Relaxed structures from a DFT study of these cases:
- H2 adsorbed on a full inhibitor layer of 3-hexyne (bound by hexyne + H* → C6H11*; 2.7 per nm²) on amorphous MoO3 with 4.1 OH per nm² (a model of molybdenum's native oxide)
- the reaction C6H11* + H2 → C6H12 + H* at a full inhibitor layer of 3-hexyne (bound by hexyne + H* → C6H11*; 2.7 per nm²) on amorphous MoO3 with 4.1 OH per nm² (a model of molybdenum's native oxide)
- the reaction C6H11O* + H2 → C6H12O + H* at a full inhibitor layer of 3-hexyne (bound by hexyne + H* → C6H11*; 2.7 per nm²) on amorphous MoO3 with 4.1 OH per nm² (a model of molybdenum's native oxide)

They can include metastable forms and reference structures, such as a clean host or a free molecule. Learned potentials proposed many of the starting structures, and made any amorphous part.

A slab (C24H48Mo24O75), relaxed in r2SCAN+rVV10 with the first 43 atoms held:
171
Lattice="13 0 0 -6.5 11.2583 0 0 0 32.5" pbc="T T F"
O -2.151 4.494 6
O -0.95 9.185 7.229
O 8.567 1.091 7.396
Mo -2.117 4.834 7.626
O -1.539 6.527 7.747
O 6.435 5.624 7.984
O 9.152 5.327 8.115
O -0.499 4.087 8.322
O 10.257 3.019 8.43
O 5.813 8.746 8.506
O 2.169 2.164 8.592
O 3.189 4.625 8.637
Mo -1.074 8.255 8.609
O 0.763 7.199 8.722
Mo 8.963 1.84 8.828
O 2.924 8.847 8.979
O 7.749 3.328 9.081
Mo 7.602 5.463 9.164
O -2.623 8.65 9.317
O 4.824 2.537 9.488
Mo 2.947 3.269 9.6
O 0.022 9.267 9.84
O 9.829 0.616 9.915
O -0.38 1.605 9.937
O 7.693 7.056 9.885
Mo 1.635 8.255 9.87
Mo -0.291 3.282 9.985
O -5.095 9.765 10.029
O 7.378 1.193 10.089
Mo 6.277 8.704 10.109
O -2.503 11.09 10.23
Mo 6.331 2.698 10.397
O 1.331 3.843 10.587
O 6.424 4.612 10.554
O -1.199 6.78 10.633
O 5.244 7.024 10.683
O 5.21 9.742 10.908
Mo -3.538 9.984 10.949
O 9.081 5.018 10.977
O -1.529 3.874 11.064
O 2.178 7.141 11.236
O 3.85 4.557 11.278
O 2.118 9.838 11.312
O 3.037 2.05 11.471
Mo 9.007 0.261 11.625
O 9.055 2.455 11.73
Mo 4.898 5.766 11.883
O -2.694 8.606 11.993
O 5.969 2.438 12.054
Mo 9.645 4.05 12.312
Mo -1.502 7.24 12.251
O 7.232 8.256 12.329
O -4.088 10.878 12.364
O 10.311 0.217 12.663
O 0.164 7.748 12.772
O 7.516 0.505 12.86
O 0.818 1.923 13.018
O 6.115 5.104 13.045
O -2.159 5.782 12.954
Mo 2.713 1.666 13.137
O 3.915 6.683 13.082
Mo 1.952 7.056 13.199
O 11.107 3.164 13.503
O 4.555 0.743 13.62
O 8.566 4.413 13.628
O 1.468 5.544 13.753
O 3.232 3.058 13.925
Mo 6.267 1.187 13.995
Mo 7.132 8.4 14.054
Mo -0.523 2.311 14.265
O -1.827 8.023 14.468
O 2.181 8.128 14.522
O 5.811 9.503 14.482
O 6.484 2.883 14.64
O 6.867 6.799 14.772
O -4.352 8.962 14.789
Mo 6.584 4.787 14.916
O 2.168 0.691 14.955
H 2.848 9.537 14.97
O 11.909 0.865 15.079
H -2.214 10.691 15.062
H 9.189 1.469 15.232
H 9.061 2.201 15.174
O 3.309 10.368 15.273
O 6.551 0.265 15.373
O 0.22 3.288 15.42
O 5.098 4.955 15.653
H 2.253 5.529 15.945
H -0.109 5.967 15.95
O -2.476 10.311 15.921
Mo -2.633 8.22 15.963
O -3.503 6.687 16.165
Mo 4.922 10.298 16.166
O 7.717 4.811 16.293
O -2.113 4.296 16.4
Mo -4.368 11.014 16.471
C 0.514 6.452 16.697
O -6.104 10.61 16.662
C 1.897 5.917 16.9
O 4.807 8.768 16.852
O -1.255 7.938 17.121
H 5.911 2.75 17.179
Mo 9.542 4.895 17.222
H 2.578 6.724 17.186
H 7.226 7.427 17.254
H 1.635 9.735 17.336
C 0.002 7.471 17.403
O -3.909 9.187 17.39
H -0.635 2.226 17.46
O 10.99 0.113 17.593
H 1.335 3.952 17.614
O 2.478 0.843 17.707
H 5.231 1.256 17.823
C 1.973 4.78 17.922
H 0.033 10.2 17.897
H 7.709 1.172 17.966
O 8.868 3.299 18.002
H 2.998 4.409 17.99
C 5.793 2.155 18.084
H 4.9 6.599 18.119
C 0.943 9.665 18.178
H 6.082 5.304 18.3
C 7.416 7.761 18.27
C -1.071 2.066 18.441
C 0.644 8.21 18.528
C -4.644 8.685 18.464
C 11.186 0.963 18.623
O -2.94 5.717 18.62
C 7.155 1.788 18.678
H 5.197 2.737 18.79
C 5.583 6.123 18.823
H 1.56 7.688 18.806
H 1.657 5.112 18.914
C 8 2.986 18.996
H -0.613 4.036 19.038
H 1.388 10.175 19.033
H -2.152 9.659 19.301
C 6.595 7.128 19.361
H -0.027 8.164 19.392
C -0.766 3.062 19.509
H 4.229 9.628 19.492
H 7.009 1.191 19.581
H 1.34 2.525 19.642
H 4.995 5.687 19.634
H 9.439 0.507 19.73
H -4.494 10.37 19.739
C -4.242 9.302 19.762
C 10.524 0.498 19.882
H 6.07 7.903 19.93
H -2.469 8.085 20.04
C 7.96 3.714 20.124
H 7.262 6.63 20.076
C -2.749 9.14 20.053
H -1.617 3.176 20.186
H 8.631 4.567 20.198
C 0.487 2.674 20.306
C 4.477 10.349 20.274
H 5.559 10.32 20.424
H -4.838 8.85 20.557
H 10.738 1.21 20.68
H 0.322 1.739 20.847
H 0.742 3.45 21.03
H -2.501 9.559 21.029
H 6.34 2.678 21.059
H 3.993 10.029 21.198
C 7.107 3.414 21.31
H 6.574 4.325 21.606
H 8.426 1.972 22.255
C 7.934 2.916 22.5
H 8.712 3.637 22.761
H 7.308 2.759 23.38

A slab (C24H48Mo24O75), relaxed in r2SCAN+rVV10 with the first 43 atoms held:
171
Lattice="13 0 0 -6.5 11.2583 0 0 0 32.5" pbc="T T F"
O -2.151 4.494 6
O -0.95 9.185 7.229
O 8.567 1.091 7.396
Mo -2.117 4.834 7.626
O -1.539 6.527 7.747
O 6.435 5.624 7.984
O 9.152 5.327 8.115
O -0.499 4.087 8.322
O 10.257 3.019 8.43
O 5.813 8.746 8.506
O 2.169 2.164 8.592
O 3.189 4.625 8.637
Mo -1.074 8.255 8.609
O 0.763 7.199 8.722
Mo 8.963 1.84 8.828
O 2.924 8.847 8.979
O 7.749 3.328 9.081
Mo 7.602 5.463 9.164
O -2.623 8.65 9.317
O 4.824 2.537 9.488
Mo 2.947 3.269 9.6
O 0.022 9.267 9.84
O 9.829 0.616 9.915
O -0.38 1.605 9.937
O 7.693 7.056 9.885
Mo 1.635 8.255 9.87
Mo -0.291 3.282 9.985
O -5.095 9.765 10.029
O 7.378 1.193 10.089
Mo 6.277 8.704 10.109
O -2.503 11.09 10.23
Mo 6.331 2.698 10.397
O 1.331 3.843 10.587
O 6.424 4.612 10.554
O -1.199 6.78 10.633
O 5.244 7.024 10.683
O 5.21 9.742 10.908
Mo -3.538 9.984 10.949
O 9.081 5.018 10.977
O -1.529 3.874 11.064
O 2.178 7.141 11.236
O 3.85 4.557 11.278
O 2.118 9.838 11.312
O 3.034 2.049 11.471
Mo 9.015 0.26 11.625
O 9.055 2.455 11.733
Mo 4.898 5.766 11.883
O -2.694 8.606 11.994
O 5.968 2.435 12.054
Mo 9.645 4.052 12.313
Mo -1.5 7.24 12.251
O 7.229 8.25 12.329
O -4.088 10.877 12.364
O 10.324 0.214 12.657
O 0.164 7.75 12.772
O 7.526 0.507 12.864
O 0.813 1.917 13.018
O 6.115 5.097 13.042
O -2.155 5.781 12.955
Mo 2.71 1.666 13.137
O 3.918 6.685 13.082
Mo 1.957 7.067 13.201
O 11.099 3.159 13.504
O 4.553 0.749 13.624
O 8.57 4.423 13.63
O 1.473 5.559 13.771
O 3.223 3.06 13.925
Mo 6.27 1.184 13.993
Mo 7.123 8.399 14.052
Mo -0.524 2.315 14.267
O -1.825 8.025 14.472
O 2.186 8.151 14.513
O 5.81 9.515 14.469
O 6.534 2.872 14.637
O 6.847 6.799 14.774
O -4.358 8.954 14.787
Mo 6.591 4.783 14.912
O 2.161 0.688 14.955
H 2.841 9.58 14.957
O 11.909 0.88 15.099
H -2.218 10.69 15.064
O 3.307 10.407 15.257
O 6.558 0.262 15.37
O 0.228 3.302 15.407
O 5.098 4.919 15.64
O -2.483 10.309 15.922
H 2.275 5.586 15.966
H -0.103 5.965 15.97
Mo -2.639 8.217 15.963
O -3.503 6.678 16.157
Mo 4.912 10.3 16.158
O 7.711 4.819 16.3
O -2.116 4.281 16.36
Mo -4.376 11.009 16.468
C 0.512 6.458 16.719
O -6.112 10.601 16.658
O 4.78 8.758 16.813
C 1.902 5.945 16.926
O -1.269 7.936 17.13
H 5.882 2.729 17.17
Mo 9.55 4.881 17.197
H 2.563 6.759 17.236
H 7.232 7.404 17.253
H 1.716 9.647 17.309
H -0.614 2.182 17.435
C -0.012 7.475 17.421
O -3.92 9.181 17.385
O 10.986 0.087 17.608
H 1.374 3.951 17.588
O 2.467 0.837 17.706
H 5.231 1.221 17.811
H 0.127 10.213 17.81
H 7.709 1.161 17.924
C 1.99 4.786 17.922
O 8.874 3.277 17.964
H 3.022 4.437 17.996
C 5.784 2.125 18.072
H 4.897 6.601 18.089
C 1.003 9.649 18.137
H 6.063 5.298 18.316
C 7.408 7.753 18.267
C -1.054 2.046 18.418
C 0.625 8.227 18.541
C -4.66 8.687 18.458
C 11.191 0.955 18.62
C 7.159 1.77 18.644
O -2.918 5.689 18.6
H 5.19 2.693 18.79
C 5.561 6.13 18.815
H 1.653 5.09 18.917
H 1.504 7.675 18.875
C 7.997 2.975 18.955
H -0.576 4.022 18.969
H 1.455 10.175 18.979
H -2.211 9.772 19.278
C 6.572 7.135 19.355
H -0.077 8.25 19.379
H 7.031 1.168 19.548
C -0.745 3.063 19.464
H 4.209 9.645 19.536
H 1.352 2.507 19.63
H 4.952 5.715 19.62
H 9.44 0.541 19.737
H -4.581 10.385 19.723
C -4.282 9.329 19.752
C 10.524 0.522 19.888
H 6.045 7.919 19.908
H -2.457 8.194 20.037
C -2.783 9.236 20.038
H -1.601 3.207 20.129
C 7.941 3.72 20.071
H 8.604 4.579 20.139
H 7.227 6.642 20.084
C 0.495 2.683 20.282
C 4.461 10.376 20.307
H -1.129 5.963 20.479
H 5.542 10.338 20.463
H -4.855 8.857 20.552
H 10.747 1.247 20.672
H 0.314 1.765 20.847
H 6.362 2.642 21.028
H 0.752 3.476 20.987
H -2.549 9.675 21.009
H -0.679 6.094 21.058
H 3.97 10.077 21.234
C 7.079 3.434 21.253
H 6.487 4.327 21.487
H 8.462 2.132 22.304
C 7.906 3.054 22.485
H 8.629 3.836 22.724
H 7.268 2.904 23.358

A slab (C24H46Mo24O75), relaxed in r2SCAN+rVV10 with the first 43 atoms held:
169
Lattice="13 0 0 -6.5 11.2583 0 0 0 32.5" pbc="T T F"
O -2.151 4.494 6
O -0.95 9.185 7.229
O 8.567 1.091 7.396
Mo -2.117 4.834 7.626
O -1.539 6.527 7.747
O 6.435 5.624 7.984
O 9.152 5.327 8.115
O -0.499 4.087 8.322
O 10.257 3.019 8.43
O 5.813 8.746 8.506
O 2.169 2.164 8.592
O 3.189 4.625 8.637
Mo -1.074 8.255 8.609
O 0.763 7.199 8.722
Mo 8.963 1.84 8.828
O 2.924 8.847 8.979
O 7.749 3.328 9.081
Mo 7.602 5.463 9.164
O -2.623 8.65 9.317
O 4.824 2.537 9.488
Mo 2.947 3.269 9.6
O 0.022 9.267 9.84
O 9.829 0.616 9.915
O -0.38 1.605 9.937
O 7.693 7.056 9.885
Mo 1.635 8.255 9.87
Mo -0.291 3.282 9.985
O -5.095 9.765 10.029
O 7.378 1.193 10.089
Mo 6.277 8.704 10.109
O -2.503 11.09 10.23
Mo 6.331 2.698 10.397
O 1.331 3.843 10.587
O 6.424 4.612 10.554
O -1.199 6.78 10.633
O 5.244 7.024 10.683
O 5.21 9.742 10.908
Mo -3.538 9.984 10.949
O 9.081 5.018 10.977
O -1.529 3.874 11.064
O 2.178 7.141 11.236
O 3.85 4.557 11.278
O 2.118 9.838 11.312
O 3.035 2.05 11.474
Mo 9.014 0.26 11.626
O 9.056 2.455 11.733
Mo 4.898 5.766 11.883
O -2.696 8.605 11.992
O 5.969 2.435 12.054
Mo 9.646 4.052 12.313
Mo -1.501 7.24 12.251
O 7.226 8.254 12.333
O -4.087 10.877 12.365
O 10.323 0.213 12.658
O 0.164 7.753 12.771
O 7.527 0.507 12.865
O 0.814 1.918 13.02
O 6.116 5.099 13.041
O -2.153 5.779 12.954
Mo 2.711 1.665 13.139
O 3.917 6.684 13.083
Mo 1.955 7.065 13.2
O 11.101 3.159 13.506
O 4.554 0.748 13.625
O 8.57 4.423 13.63
O 1.467 5.555 13.759
O 3.224 3.058 13.929
Mo 6.271 1.184 13.994
Mo 7.12 8.4 14.056
Mo -0.523 2.314 14.268
O -1.83 8.023 14.466
O 2.184 8.143 14.516
O 5.803 9.511 14.476
O 6.534 2.872 14.637
O 6.846 6.799 14.774
O -4.362 8.955 14.792
Mo 6.589 4.783 14.911
O 2.163 0.686 14.957
H 2.84 9.574 14.966
O 11.91 0.875 15.094
H -2.218 10.687 15.062
O 3.301 10.403 15.267
O 6.559 0.262 15.371
O 0.227 3.299 15.412
O 5.095 4.919 15.637
H 2.246 5.509 15.942
H -0.114 5.955 15.945
O -2.481 10.306 15.92
Mo -2.636 8.215 15.962
O -3.501 6.679 16.161
Mo 4.91 10.307 16.162
O 7.707 4.822 16.301
O -2.117 4.283 16.372
Mo -4.376 11.006 16.47
C 0.51 6.44 16.691
O -6.11 10.6 16.662
O 4.782 8.77 16.83
C 1.894 5.905 16.894
O -1.256 7.931 17.117
H 5.883 2.746 17.172
Mo 9.542 4.879 17.203
H 2.575 6.714 17.171
H 7.22 7.423 17.256
H 1.639 9.713 17.314
C 0.001 7.46 17.398
O -3.911 9.179 17.39
H -0.634 2.219 17.467
O 10.988 0.106 17.603
H 1.336 3.944 17.625
O 2.469 0.833 17.708
H 5.217 1.239 17.803
H 7.694 1.154 17.92
C 1.973 4.776 17.925
H 0.046 10.191 17.886
O 8.867 3.272 17.963
H 2.999 4.408 17.995
C 5.779 2.136 18.07
H 4.883 6.627 18.136
C 0.954 9.652 18.162
H 6.049 5.314 18.285
C 7.415 7.753 18.272
C -1.069 2.059 18.448
C 0.648 8.2 18.52
C -4.642 8.675 18.465
C 11.188 0.957 18.631
C 7.149 1.766 18.642
O -2.936 5.686 18.609
H 5.189 2.706 18.791
C 5.567 6.131 18.825
H 1.561 7.674 18.798
H 1.657 5.115 18.916
C 7.998 2.962 18.959
H -0.608 4.03 19.042
H 1.411 10.162 19.011
H -2.145 9.644 19.294
C 6.6 7.115 19.364
H -0.021 8.161 19.385
H 7.015 1.162 19.543
C -0.763 3.057 19.514
H 4.246 9.624 19.504
H 4.983 5.692 19.637
H 9.443 0.498 19.739
H 1.341 2.515 19.653
H -4.483 10.354 19.747
C -4.233 9.286 19.765
C 10.528 0.493 19.891
H 6.094 7.888 19.953
H -2.459 8.066 20.025
C -2.738 9.121 20.046
C 7.962 3.688 20.088
H 7.27 6.596 20.062
H -1.615 3.174 20.189
H 8.634 4.538 20.164
C 0.488 2.669 20.315
C 4.485 10.347 20.287
H 5.566 10.323 20.443
H -4.824 8.831 20.561
H 10.739 1.207 20.688
H 0.32 1.737 20.86
H 6.339 2.652 21.021
H 0.744 3.448 21.036
H -2.484 9.534 21.024
H 3.998 10.025 21.209
C 7.109 3.384 21.274
H 6.58 4.295 21.576
H 8.425 1.933 22.209
C 7.936 2.877 22.46
H 8.716 3.594 22.725
H 7.31 2.716 23.339

A slab (C18H36Mo24O75), relaxed in r2SCAN+rVV10 with the first 43 atoms held:
153
Lattice="13 0 0 -6.5 11.2583 0 0 0 32.5" pbc="T T F"
O -2.151 4.494 6
O -0.95 9.185 7.229
O 8.567 1.091 7.396
Mo -2.117 4.834 7.626
O -1.539 6.527 7.747
O 6.435 5.624 7.984
O 9.152 5.327 8.115
O -0.499 4.087 8.322
O 10.257 3.019 8.43
O 5.813 8.746 8.506
O 2.169 2.164 8.592
O 3.189 4.625 8.637
Mo -1.074 8.255 8.609
O 0.763 7.199 8.722
Mo 8.963 1.84 8.828
O 2.924 8.847 8.979
O 7.749 3.328 9.081
Mo 7.602 5.463 9.164
O -2.623 8.65 9.317
O 4.824 2.537 9.488
Mo 2.947 3.269 9.6
O 0.022 9.267 9.84
O 9.829 0.616 9.915
O -0.38 1.605 9.937
O 7.693 7.056 9.885
Mo 1.635 8.255 9.87
Mo -0.291 3.282 9.985
O -5.095 9.765 10.029
O 7.378 1.193 10.089
Mo 6.277 8.704 10.109
O -2.503 11.09 10.23
Mo 6.331 2.698 10.397
O 1.331 3.843 10.587
O 6.424 4.612 10.554
O -1.199 6.78 10.633
O 5.244 7.024 10.683
O 5.21 9.742 10.908
Mo -3.538 9.984 10.949
O 9.081 5.018 10.977
O -1.529 3.874 11.064
O 2.178 7.141 11.236
O 3.85 4.557 11.278
O 2.118 9.838 11.312
O 3.047 2.048 11.436
Mo 9.017 0.256 11.62
O 9.061 2.453 11.726
Mo 4.907 5.758 11.886
O -2.701 8.604 11.99
O 5.966 2.434 12.053
Mo 9.651 4.048 12.305
Mo -1.505 7.239 12.253
O 7.147 8.264 12.375
O -4.093 10.89 12.351
O 10.32 0.21 12.659
O 7.52 0.498 12.842
O 0.162 7.725 12.791
O 0.822 1.979 12.945
O -2.166 5.781 12.948
Mo 2.72 1.691 13.109
O 6.091 5.067 13.074
O 3.925 6.687 13.077
Mo 1.967 7.073 13.212
O 11.103 3.173 13.504
O 4.535 0.751 13.595
O 8.573 4.411 13.625
O 1.512 5.583 13.844
O 3.252 3.09 13.873
Mo 6.26 1.164 13.966
Mo 7.066 8.375 14.105
Mo -0.506 2.307 14.213
O -1.879 8.052 14.462
O 2.209 8.188 14.497
O 6.569 2.829 14.635
O 5.72 9.392 14.602
O 6.898 6.738 14.802
O -4.428 9.01 14.804
O 2.121 0.754 14.894
Mo 6.652 4.75 14.929
O 11.896 0.838 14.968
H 2.851 9.535 14.986
H -2.293 10.76 14.982
O 6.53 0.208 15.324
O 3.325 10.371 15.276
O 0.216 3.23 15.418
O 5.187 4.847 15.719
O -2.534 10.397 15.855
O -1.853 4.749 16.027
Mo -2.678 8.309 15.954
H -0.011 6.126 16.121
O -3.574 6.796 16.204
Mo 4.864 10.471 16.245
O 7.839 4.745 16.269
H 2.452 5.984 16.289
Mo -4.413 11.096 16.43
O -6.156 10.714 16.619
H 7.28 1.994 16.817
C 0.548 6.67 16.877
Mo 9.755 4.884 16.966
O -1.293 8.093 17.111
H 10.574 1.394 17.247
C 1.903 6.153 17.221
O 4.799 9.078 17.176
H 0.995 10.24 17.247
H 7.258 7.525 17.261
O 9.475 3.027 17.4
H 1.285 4.079 17.423
O -3.93 9.318 17.389
O 10.844 0.485 17.484
C -0.036 7.711 17.491
H 2.342 9.14 17.517
O 2.408 0.951 17.642
H 4.752 2.477 17.68
H 2.471 6.891 17.793
C 7.44 1.99 17.889
C 1.838 4.827 17.989
H 5.082 6.423 17.959
C 1.493 9.625 17.997
H 2.846 4.444 18.163
H 6.072 0.439 18.324
C 8.574 2.536 18.334
C 7.389 7.908 18.268
H 6.368 5.34 18.49
O -2.853 5.518 18.488
C -4.692 8.852 18.463
C 0.548 8.569 18.571
C 6.343 1.423 18.725
C 5.097 2.314 18.704
C 5.7 6.142 18.814
H 1.876 10.284 18.78
H 1.346 4.962 18.955
H 5.31 3.291 19.138
H -0.269 9.039 19.12
H 4.274 1.856 19.254
C 6.488 7.341 19.326
H 1.084 7.931 19.278
H -2.339 10.139 19.279
H 5.043 5.741 19.588
H 5.788 8.115 19.662
C -4.373 9.553 19.742
H -4.752 10.581 19.686
H 6.676 1.266 19.755
C 9.018 2.668 19.764
H 10.084 2.906 19.769
C -2.877 9.583 20.048
H 8.364 4.712 20.108
H -2.47 8.571 20.087
H 7.072 7.055 20.207
H 8.913 1.694 20.251
H -4.923 9.062 20.547
H 7.183 3.49 20.597
C 8.247 3.726 20.559
H -2.69 10.069 21.007
H 8.621 3.778 21.584

A slab (C24H48Mo24O75), relaxed in r2SCAN+rVV10 with the first 43 atoms held:
171
Lattice="13 0 0 -6.5 11.2583 0 0 0 32.5" pbc="T T F"
O -2.151 4.494 6
O -0.95 9.185 7.229
O 8.567 1.091 7.396
Mo -2.117 4.834 7.626
O -1.539 6.527 7.747
O 6.435 5.624 7.984
O 9.152 5.327 8.115
O -0.499 4.087 8.322
O 10.257 3.019 8.43
O 5.813 8.746 8.506
O 2.169 2.164 8.592
O 3.189 4.625 8.637
Mo -1.074 8.255 8.609
O 0.763 7.199 8.722
Mo 8.963 1.84 8.828
O 2.924 8.847 8.979
O 7.749 3.328 9.081
Mo 7.602 5.463 9.164
O -2.623 8.65 9.317
O 4.824 2.537 9.488
Mo 2.947 3.269 9.6
O 0.022 9.267 9.84
O 9.829 0.616 9.915
O -0.38 1.605 9.937
O 7.693 7.056 9.885
Mo 1.635 8.255 9.87
Mo -0.291 3.282 9.985
O -5.095 9.765 10.029
O 7.378 1.193 10.089
Mo 6.277 8.704 10.109
O -2.503 11.09 10.23
Mo 6.331 2.698 10.397
O 1.331 3.843 10.587
O 6.424 4.612 10.554
O -1.199 6.78 10.633
O 5.244 7.024 10.683
O 5.21 9.742 10.908
Mo -3.538 9.984 10.949
O 9.081 5.018 10.977
O -1.529 3.874 11.064
O 2.178 7.141 11.236
O 3.85 4.557 11.278
O 2.118 9.838 11.312
O 3.035 2.048 11.463
Mo 9.015 0.259 11.624
O 9.056 2.455 11.732
Mo 4.896 5.767 11.885
O -2.705 8.598 11.986
O 5.968 2.437 12.055
Mo 9.645 4.051 12.313
Mo -1.504 7.239 12.252
O 7.211 8.25 12.342
O -4.087 10.88 12.364
O 10.319 0.211 12.663
O 0.161 7.757 12.769
O 7.521 0.507 12.852
O -2.153 5.774 12.949
O 0.813 1.939 13.004
Mo 2.707 1.674 13.13
O 6.107 5.09 13.052
O 3.92 6.691 13.079
Mo 1.958 7.101 13.204
O 11.095 3.159 13.511
O 4.55 0.752 13.621
O 8.567 4.424 13.627
O 1.49 5.615 13.835
O 3.23 3.067 13.911
Mo 6.27 1.182 13.985
Mo 7.109 8.396 14.066
Mo -0.516 2.327 14.265
O -1.849 8.021 14.444
O 2.213 8.229 14.472
O 5.8 9.514 14.494
O 6.543 2.863 14.643
O 6.837 6.794 14.785
O -4.369 8.946 14.794
O 2.145 0.708 14.942
Mo 6.595 4.778 14.915
H 2.853 9.641 14.957
H -2.254 10.714 15
O 11.932 0.889 15.101
O 6.564 0.241 15.348
O 3.312 10.455 15.302
O 0.234 3.318 15.403
O 5.11 4.902 15.663
O -2.495 10.336 15.868
H 2.378 5.808 16.006
Mo -2.627 8.24 15.954
O -3.452 6.701 16.225
Mo 4.925 10.323 16.183
O 7.733 4.82 16.293
O -2.066 4.344 16.395
H -0.117 5.823 16.519
Mo -4.366 11.034 16.461
O -6.097 10.613 16.671
O 4.784 8.786 16.848
C 0.602 6.566 16.859
C 2.02 6.122 16.991
O -1.18 8.071 17.045
H 5.928 2.528 17.153
Mo 9.545 4.847 17.21
C 0.165 7.797 17.16
H 1.93 8.949 17.164
H 2.663 6.943 17.314
H 7.287 7.434 17.313
H -0.615 2.241 17.407
O -3.883 9.22 17.383
H 0.461 9.881 17.356
O 11.029 0.124 17.632
H 1.559 4.088 17.576
O 2.492 0.867 17.69
H 5.371 0.946 17.701
H 7.863 0.991 17.708
C 0.96 8.96 17.666
O 8.915 3.179 17.869
C 2.163 4.925 17.933
C 5.898 1.851 18.008
H 3.203 4.595 17.965
H 6.136 5.329 18.348
H 4.975 6.652 18.259
C 7.498 7.775 18.323
C -0.984 2.08 18.415
C 7.313 1.52 18.492
C -4.576 8.72 18.484
C 11.294 0.973 18.648
O -3.015 5.613 18.666
H 5.317 2.337 18.795
C 8.091 2.752 18.858
H 1.844 5.175 18.948
C 5.679 6.142 18.918
H -0.464 4.049 18.958
C 1.161 8.935 19.182
H -2.118 9.882 19.19
H 7.253 0.853 19.356
C 6.736 7.112 19.436
H 1.478 2.526 19.541
C -0.622 3.088 19.454
H 1.693 8.03 19.485
H 1.749 9.798 19.503
H 4.516 9.639 19.567
H 5.118 5.695 19.741
H 0.206 8.955 19.709
C -4.144 9.358 19.763
H -4.473 10.406 19.765
H 9.636 0.461 19.861
C 10.728 0.501 19.949
H -2.269 8.277 19.914
C 8.014 3.42 20.022
C -2.629 9.306 19.964
H 8.613 4.32 20.128
H 7.439 6.576 20.087
H 6.259 7.868 20.069
C 0.645 2.696 20.224
H -1.451 3.235 20.153
H -0.964 6.095 20.328
C 4.767 10.379 20.33
H 5.855 10.403 20.427
H -4.659 8.86 20.587
H 10.957 1.234 20.723
H 0.482 1.773 20.786
H -0.437 6.272 20.823
H 0.927 3.482 20.928
H -2.356 9.725 20.933
H 6.546 2.172 20.952
C 7.21 3 21.205
H 4.343 10.046 21.278
H 6.564 3.832 21.508
H 8.707 1.737 22.144
C 8.098 2.609 22.392
H 8.775 3.423 22.656
H 7.497 2.368 23.271
